{"compound": "slab model of the orthorhombic Pca21 ZrO2 (011) surface (free-standing, 8 cation layers)", "system": "polar axis c, with 1 × (Cl⁻ added on the positive face and H⁺ added on the negative face) per 38 Å² cell", "method": "HSE06 on r2SCAN+rVV10 geometries", "remark": "not checked against measurements; the bare film is only metastable; sensitive to the arrangement of H", "ionisation potential shift relative to the clean slab (measured from the bulk valence band maximum, averaged over the two faces) [eV]": 1.27}